DFT results

| formula | symmetry | case | functional | remark | result |
|---|---|---|---|---|---|
| zinc-blende BP | F-43m | Co on B's site, charge +1, 1 unpaired electron | DFT (r2SCAN) | rough, as its spin state depends on the k-points | separation between the cobalt atom and each of its 4 nearest phosphorus atoms 2.10 Å; harmonic cobalt–phosphorus stretch constant for the 4 closest phosphorus atoms 13.1 eV/Å² |
| step Hf(N(CH3)2)(NH3)* → Hf(NH3)* + N(CH3)2* on the Hf/N-terminated HfN(100) surface | - | - | r2SCAN+rVV10//rev-vdW-DF2 | this method puts whole depositions too far uphill; the program warned about an electronic state | energy of reaction with all species adsorbed separately 0.82 eV |
| Au substituting for W in free-standing monolayer 2H-WS2 | - | - | hybrid DFT (HSE06) | such sites, shapes and spins missed their lab check | net spin polarization N_↑ − N_↓ in the -1 charge state 0.0 Bohr magnetons; shortest Au–S interatomic distance at charge -1 2.38 Å; net Bader charge of Au in the -1 charge state 0.17 e; net spin polarization N_↑ − N_↓ in the -2 charge state 1 Bohr magnetons; shortest Au–S interatomic distance at charge -2 2.36 Å; net Bader charge of Au in the -2 charge state 0.19 e |
| B2 GaRh | - | r2SCAN structure | LAK | - | ⟨v_F⟩ 8.14 ×10⁵ m/s |
| amorphous InGaZnO4 capped with amorphous Al2O3 | - | Ga atom (bonded to 4 O at 1.83 to 1.89 Å; 2.6 Å from the defect's centre; 0.8 Å into the amorphous InGaZnO4 from the interface) at an O vacancy with added 2 H (charge +4; 1.8 Å into the amorphous InGaZnO4 from the interface) in a stack | HSE06 ΔSCF | atoms' shifts narrowly missed their lab check; one small model of the interface; includes a wider rearrangement of the stack; atoms move off their sites; the passivant doesn't stay bonded at the defect; the defect has rebonded away from its first site | defect-induced shift in the Ga 2p binding energy of the same atom 1.27 eV |
| amorphous Si3N4 film surface with NH2 and NH site densities of 4.3 and 4.3 nm⁻², respectively | - | reaction NH2* + OctSH → C8H17S* + NH3 (OctSH = 1-octanethiol), 2.33 nm² cell | HSE06-D3(BJ)//r2SCAN+rVV10 | not checked against measurements; its edge-sharing tetrahedra may be unusually reactive; one patch of a glass that a learned potential made; the slab has a lower form | reaction energy to the adsorbed products, relative to the separated reactants -1.16 eV; overall energy change of reaction from isolated reactants to isolated products -0.62 eV; gaseous product desorption energy 0.54 eV |
| O vacancy in amorphous In–Ga–O with a cation ratio In:Ga of 2:1 | - | 180-atom sample no. 3 | HISS + transition-state theory with r2SCAN prefactors | a learned potential made the glass; not checked against measurements | activation energy of diffusion for the defect in the +2 charge state, 100–400 °C 1.65 eV; lg(D_0 / cm² s⁻¹), charge state +2, Arrhenius fit over 100–400 °C 0.3 |
| gas-phase reaction Nb(NtBu)(NMe2)3 → Nb(NtBu)H(NMe2)2 + MeN=CH2 | - | - | PBE0-D3(BJ) | not checked against measurements | heat of reaction at 298 K (ΔH, negative if exothermic) 191.5 kJ/mol; entropy change of the reaction at 298 K and 1 bar 187 J/(mol K) |
| bare NiAl (110) substrate | - | C atom (in CH3; bonded to 3 H, and to Al and 2 Ni of the surface) of reacted InMe3 (split into C2H6In (on Al and Ni) and CH3 (on Al and Ni)), coverage 1.08 per nm² | PBEsol ΔSCF on r2SCAN+rVV10 geometries | not checked against measurements; other products may be lower | E_B(C 1s) + Φ(adsorbate-free surface) − E_B(C 1s, C bonded to 3 H and In in gas-phase InMe3) -0.50 eV |
| F-loss channel forming SbBr2⁻ in DEA to gaseous SbFBr2 | - | - | ωB97M-V//ωB97X-D3(BJ) | not checked against measurements; a ground state's spin is unsure | thermochemical threshold at 0 K 2.55 eV |
| amorphous InGaZnO_x (In/Ga/Zn molar ratio 10/1/1) | - | In atom (neighbours O at 2.04, 2.08, 2.19, 2.21 and 2.23 Å; nearest metal Ga at 3.11 Å; 4.12 Å from the defect) at interstitial H (charge 0; as H on metal; nearest metals Zn at 1.7 Å, In at 2.2 Å, In at 2.8 Å, In at 3.0 Å and Ga at 3.2 Å) | DFT (r2SCAN) | a learned potential made the glass; the structure isn't a minimum in HSE06; this method's Ga and In couplings were 30 to 70% too small in two measured radicals; the isotropic part lacks core polarization; this form is never the stable one in HSE06 | ¹¹⁵In isotropic hyperfine coupling constant -87.8 MHz; A_min(¹¹⁵In) (hyperfine principal value of smallest magnitude) -81.8 MHz; A_mid(¹¹⁵In) (hyperfine principal value of intermediate magnitude) -89.6 MHz; ¹¹⁵In hyperfine coupling tensor principal component (largest in magnitude) -92.0 MHz |
| reaction HF + GeHF2(SiH3) → GeHF3 + SiH4 in aqueous solution | - | undissociated molecules at 1 mol/L in pure water, no explicit solvent | ωB97M-V/C-PCM//B3LYP-D4 | checked against only a few measurements | Δ_rG(25 °C) -40.7 kJ/mol |
| NdInO3 perovskite | - | stress-free, space group Pnma, pseudocubic axes a ≤ b ≤ c, single domain at 0 K and fixed strain | r2SCAN+rVV10 with PBEsol's Born charges and ε∞ | - | minimum principal static relative permittivity 18.1; second-largest eigenvalue of the total (electronic + ionic) dielectric tensor 21.0; max. principal static k-value 23.6 |
| Ta (tantalum) | Im-3m, No. 229 | self-supporting film (orientation (110), thickness 0.47 nm), 2 atomic layers, 300 K, current along [001] | PBEsol + non-self-consistent spin-orbit coupling on rescaled r2SCAN geometries | not checked against measurements | conductance per unit width in the ballistic limit (Fermi energy shifted by -0.2 eV) 13.3 G₀/nm; conductance per unit width in the ballistic limit (Fermi energy shifted by -0.1 eV) 13.8 G₀/nm; conductance per unit width in the ballistic limit (Fermi energy shifted by +0.1 eV) 12.4 G₀/nm; conductance per unit width in the ballistic limit (Fermi energy shifted by +0.2 eV) 10.9 G₀/nm |
| amorphous InGaZnO_x (In/Ga/Zn molar ratio 3/1/2) | - | O atom (bonded to 4 In; 3.01 Å from the defect) at an O vacancy holding one H (charge +1; as H on metal; the missing O was bonded to 3 In and 1 Zn; nearest metals Zn at 1.7 Å, In at 2.2 Å, In at 2.5 Å, In at 2.6 Å and In at 3.4 Å) | LAK on r2SCAN geometries | such values missed their lab check; a learned potential made the glass; includes a lasting rearrangement of the glass | ¹⁷O C_Q 1.46 MHz |
| hydrogen-free silicon oxycarbide glass with 9 atomic percent carbon (simulated as Si42C10O64) | - | reaction Si-C + NH3 → Si-NH2 + H-C of one molecule with one Si-C bond, at one 1.94 Å bond picked for a low transition state, with the attacked Si bonded to 3 O and 1 C, and the leaving C to 4 Si at angles of 106°, 110° and 114° to the bond | PBE0-D3(BJ) on r2SCAN+rVV10 geometries | the glass is a bond-switching model | calculated E_g(Γ) before the molecule arrives 7.16 eV; calculated cell bandgap at the Γ point with the molecule adjacent, prior to reaction 7.25 eV; calculated transition-state band gap at Γ 5.71 eV; calculated zone-center band gap of the reacted supercell 6.98 eV |